DFT results

Within LAK on r2SCAN geometries, an In atom (bonded to 5 O; 3.03 Å from the defect) at an O vacancy (charge 0; the missing O was bonded to 4 In; nearest metals In at 1.8 Å, In at 2.2 Å, In at 2.9 Å, In at 3.0 Å and In at 3.1 Å) in glassy In2O3 (remark: such values missed their lab check, which had only other elements; a learned potential made the glass; it may ionize in a larger cell; includes a lasting rearrangement of the glass; the sign means little, as η is near 1) is found to have a quadrupole coupling C_Q of ¹¹⁵In of -335 MHz. An O atom (neighbours Ga at 1.83 Å (which has 4 O), Ga at 1.87 Å (3 O), In at 2.34 Å (5 O); 2.72 Å from the defect) at an O vacancy (charge +1; the missing O was bonded to 2 Ga and 1 Zn; nearest metals Ga at 1.8 Å, Zn at 2.1 Å, Ga at 2.7 Å, Zn at 3.1 Å and Zn at 3.6 Å) in amorphous InGaZnO4 of low density (5.24 g/cm³) was studied in HSE06 on r2SCAN geometries (remark: a learned potential made the glass; this form is never the stable one in HSE06), where its net s spin on the atom (in its PAW sphere) equals 0.008 electrons and its net p spin on the atom (in its PAW sphere) equals 0.042 electrons. Within DFT-PBEsol, polar Pca2₁ HfO2 containing Gd on 6.25% of cation sites together with compensating O-site vacancies on 1.56% of O sites (at zero stress, single quasirandom Hf30Gd2O63 supercell without domain walls, tensor axes: 1 long axis, 3 along P (P = 0 in fluorite)) (remark: not checked against measurements) is found to have an elastic constant C44 of 85 GPa, an elastic constant C55 of 80 GPa and an elastic constant C66 of 117 GPa. the reaction H2* + F* → HF* + H* on Si-terminated MnP-type RhSi(011) (axes b < a < c) was studied in RPBE//rev-vdW-DF2 (remark: a lower path, on which other bonds change too, may exist), where its activation barrier from the separately adsorbed reactants equals 1.65 eV. wurtzite Ga0.75Sc0.25N containing 8.33 at.% lanthanum relative to total cations (no applied stress, one quasirandom Ga32Sc12La4N48 supercell, lowest-energy route found for polarity inversion of 48 f.u., path unconstrained) was studied in DFT-r2SCAN (remark: not checked against measurements), where its switching barrier equals 69.4 meV per formula unit. The reaction NH3(g) → NH2* + H* (dissociative adsorption; NH2 goes to the Ga atom and H to the N atom) at two bonded surface atoms (bare Ga and bare N) on clean In0.25Ga0.75N(10-10) surface (1.39 nm² slab cell) was studied in r2SCAN+rVV10 (remark: one random arrangement of the alloy), where its Bader charge of the reacting Ga atom at the transition state equals 1.67 e and its Bader charge of the reacting H atom at the transition state equals 0.49 e. Within DFT-HSE06, an As vacancy near the interface of Al2O3 on cation-terminated In0.5Ga0.5As(001) (1.9 Å into the In0.5Ga0.5As from interface 2, the lower cation-terminated (001) face of In0.5Ga0.5As against Al2O3, at a site bonded to 2 Ga + 2 In) (remark: one site in one model; a metastable level; the defect moves or rebonds away from this site; this method missed its lab check) is found to have a vertical level above valence band of In0.5Ga0.5As (charge +2 to +3) of -0.04 eV, a relaxation energy after the vertical transition (charge +2 to +3) of 0.44 eV and a mass-weighted displacement ΔQ between the charge states (+3/+2) of 7.3 amu^½ Å. The reaction 1/2 Br2(g) → Br(surface) on Br-covered Cu(110) at a coverage of 1.4 Br atoms/nm², starting from the clean surface (lateral cell area of 0.72 nm²) was studied in r2SCAN+rVV10 (remark: this method missed its lab check), where its mean reaction energy (from zero up to this coverage) equals -2.35 eV. Within DFT-HSE06, a Mg dopant on a Si site (Mg_Si) in β-trisilicon tetranitride (charge -1, spin 1/2, about Cs symmetry, nucleus: N with 3 Si at 1.72 to 1.74 Å, 2.76 Å from the atom with the most spin, mean of 2 alike) is found to have a net p spin on the atom (in its PAW sphere) of 0.014 electrons. Within LAK + Landauer transport, Sc at the Σ11 (113)[1-10] symmetric tilt grain boundary in fcc Ir (substituting for Ir, 8.16 solute atoms per nm²) (remark: the same calculation in r2SCAN missed its lab check on pure metals' clean boundaries; may not be converged) is found to have a specific resistance added to the clean boundary's of 1.11 fΩ m², a specific resistance of 1.41 fΩ m², a mean electron reflection probability of 73.8 % and a Landauer conductance per area of 0.5245 ×10¹⁵ S/m². A C atom (bonded to F and 2 C, and to Mo of the surface) of intact adsorbed hexafluorobutadiene on bare Mo(110) (coverage 0.89 per nm²) was studied in r2SCAN+rVV10 (remark: at best metastable, as a reacted form is lower), where its bond length C-F equals 1.36 Å, its bond length C-C equals 1.43 Å, its bond length C-Mo (to the surface) equals 2.22 Å and its height above the adsorbate-free surface's top heavy atom equals 2.4 Å. A Zn atom (bonded to 4 O; 3.57 Å from the defect) at an O vacancy holding one H (charge -1; as H on metal; the missing O was bonded to 2 In and 1 Ga; nearest metals Ga at 1.8 Å, In at 2.2 Å, In at 2.4 Å, Ga at 3.4 Å and Zn at 3.5 Å) in amorphous multicomponent oxide with In, Ga and Zn cations in a mole ratio of 3:1:2 was studied in DFT-r2SCAN (remark: not checked against measurements; a learned potential made the glass; it may ionize in a larger cell; metals trap two of the electrons, and in HSE06 such forms are almost never as stable as charge +1; without the cell's charged background, about 0.2 eV higher per unit of positive charge; with the core hole its sign may differ), where its initial-state Zn 1s binding-energy shift (relative to its element's mean in the defect-free film) equals -0.17 eV and its initial-state Zn 1s binding-energy shift (relative to the same atom without the defect) equals -0.43 eV. a neutral Na atom interacting with a neutral Hg atom in vacuum (lowest-lying state found, measured from the free-atom dissociation limit) was studied in scalar-relativistic r2SCAN (remark: not checked against measurements), where its interaction energy (0.25 Å apart) equals 8394.1 eV, its interaction energy (0.3 Å apart) equals 5385.6 eV, its interaction energy (0.35 Å apart) equals 3632.1 eV, its interaction energy (0.4 Å apart) equals 2545.5 eV, its interaction energy (0.45 Å apart) equals 1827.6 eV and its interaction energy (0.5 Å apart) equals 1333.3 eV. Within DD-PBE0 on HSE06 geometries, interstitial H next to interstitial O in α-quartz SiO2 (P3221) (charge 0, spin 1/2, about C1 symmetry, nucleus: O with 1 H at 0.98 Å and 1 Si at 1.95 Å, part of the defect and with the most spin) is found to have an isotropic ¹⁷O hyperfine coupling a of -62.6 MHz, an axial ¹⁷O hyperfine coupling b (A∥ = a + 2b) of -129 MHz, a quadrupole coupling eQVzz/h of ¹⁷O of 11.3 MHz and a net spin on the atom (in its Voronoi cell) of 0.741 electrons. dissociative electron capture by Ir(PF3) to form Ir + PF3⁻ in the gas phase was studied in PBE0-D3(BJ)//ωB97X-D3(BJ) (remark: not checked against measurements; includes a large, rough spin-orbit shift), where its thermochemical threshold energy at 0 K equals 2.77 eV. a rutile cell of 8 TiO2 formula units in which 1 Sc and 1 V occupy Ti sites (minimum-energy configuration among those examined, no residual stress, sp. gr. P1, rutile parent-cell axes (a ≤ b)) was studied in DFT (LDA) (remark: not checked against measurements; undoped rutile TiO2 comes out much too soft; includes local shifts around the defects), where its mean polar displacement of Ti along a equals 0.008 Å, its mean polar displacement of Ti along b equals 0.031 Å and its mean polar displacement of Ti along c equals 0.012 Å.